Compound & Space group & Theory & R(450 nm) [%] & R(550 nm) [%] & R(633 nm) [%] & R(650 nm) [%] \\
\hline
Sr$_2$ZnFeO$_6$ & Fm$\bar{3}$m, No. 225 & r2SCAN+U & 27 & 33 & 43 & 46 \\